First-principles data

crystal, space group, system, functional, remark, result
BaSb2O6, #123, +1% equibiaxial strain in (001), HSE06, without LO-TO splitting, top zone-centre optical mode 940 cm^-1
Zn2HgBiI3, #6, -, LDA, doubtful: it includes the strain energy of another functional's geometry, formation energy from the elements -0.39 eV atom⁻¹
Sc3RuAg2, #123, -1% [001] uniaxial strain, PET-OMat-S (machine-learned potential), without LO-TO splitting, top zone-centre optical mode 288 cm^-1
HfPtNiZn, #216, -1% equibiaxial strain in (111), GGA-PBEsol, without LO-TO splitting, top zone-centre optical mode 180 cm^-1
SiZrCN, R3m, -, MACE-MPA-0 (machine-learned potential), -, lowest optical phonon frequency at Γ (imaginary shown as negative) -84.74 cm^-1
Na2ZnGeSe4, #7, -, GGA-PBEsol, -, Voigt–Reuss–Hill shear modulus 10.83 GPa; VRH-averaged elastic modulus E 27.69 GPa; max. Γ phonon freq. (computed cell) 290.5 cm^-1; isotropic Poisson ratio (VRH) 0.278; longitudinal wave speed c_L in a polycrystal 2.927 km s⁻¹; shear sound speed (polycrystalline) 1.622 km s⁻¹
NaZnP, #187, -, AM05, -, electron band mass 0.40 m_e
Sn3Si7, I-4m2, +1.5% uniaxial strain along [110], r²SCAN, -, a 4.081 Å; c 29.03 Å; density 3.796 g/cm^3; mean nearest-neighbour (NN) spacing 2.476 Å; d_min(Sn–first shell) 2.566 Å; largest Sn–ligand distance in the first coordination shell 2.742 Å